{"compound": "tungsten manganese cobalt phosphide (W3MnCo4P4)", "space_group": "Pm, No. 6", "system": "under biaxial strain of +0.8% in the (010) plane", "method": "PBEsol", "remark": "doubtful", "εzz (z normal to the (010) plane) [%]": -0.967}
{"compound": "ruthenium iridium oxide (Ru3IrO8)", "space_group": "Cmmm, No. 65", "system": "under biaxial strain of +1% in the (010) plane", "method": "r2SCAN", "εzz (z normal to the (010) plane) [%]": -0.488}
{"compound": "hafnium titanium nitride (Hf2TiN3)", "space_group": "Immm, No. 71", "system": "under biaxial strain of +3% in the (010) plane", "method": "PBEsol", "εzz (z normal to the (010) plane) [%]": -1.161}
{"compound": "copper cobalt nickel phosphide (Cu3CoNi2P3)", "space_group": "Amm2, No. 38", "system": "under biaxial strain of -1.5% in the (010) plane", "method": "PBE", "remark": "doubtful", "εzz (z normal to the (010) plane) [%]": 1.874}
{"compound": "GeSi2O6", "space_group": "C2, No. 5", "system": "under biaxial strain of +0.5% in the (010) plane", "method": "PBE", "εzz (z normal to the (010) plane) [%]": -0.154}
{"compound": "copper phosphide (CuP2)", "space_group": "P2_1/c, No. 14", "system": "under biaxial strain of -0.5% in the (010) plane", "method": "PBE", "remark": "doubtful", "εzz (z normal to the (010) plane) [%]": 0.464}
{"compound": "lead zirconium titanium oxide (Pb3ZrTi2O9)", "space_group": "Pmm2, No. 25", "system": "under biaxial strain of +3% in the (010) plane", "method": "r2SCAN", "εzz (z normal to the (010) plane) [%]": -2.041}
{"compound": "copper vanadium oxide (CuV2O6)", "space_group": "P-1, No. 2", "system": "under biaxial strain of +1.5% in the (010) plane", "method": "PBEsol", "remark": "doubtful", "εzz (z normal to the (010) plane) [%]": 0.051}
{"compound": "LiCuVO4", "space_group": "Imma", "system": "-1.5% biaxial strain in the (010) plane", "method": "PBEsol", "remark": "doubtful", "εzz (z normal to the (010) plane) [%]": 1.113}
{"compound": "hafnium zirconium niobium oxide (Hf2ZrNbO8)", "space_group": "Pmm2, No. 25", "system": "under biaxial strain of -2.4% in the (010) plane", "method": "LDA", "εzz (z normal to the (010) plane) [%]": 1.913}